{"formula": "H-covered Si(110)", "case": "reaction GeH2(g) + H* → GeH3* (insertion in a surface bond) at a surface Si atom, 1.25 nm² cell", "xc": "r2SCAN+rVV10", "TS distance between the Ge and Si atoms that become bonded [angstrom]": 2.41, "TS distance between the Ge and H atoms that become bonded [angstrom]": 1.69, "TS bond length of the Si–H bond that is cleaved [angstrom]": 1.86, "lower bound on the imaginary mode frequency at the first-order saddle point [1/cm]": 358}